{"formula": "tetragonal Ir1 Ru1 Y1 Zr1", "sg": "#99", "xc": "DFT-r2SCAN", "field gradient Vzz (Ir) [×10²¹ V/m²]": -9.43, "field gradient's asymmetry (Ir)": 0.00}
{"formula": "LaPtAgSn2", "sg": "P4/nmm", "xc": "DFT-r2SCAN", "field gradient Vzz (Pt) [×10²¹ V/m²]": -3.99, "field gradient's asymmetry (Pt)": 0.00}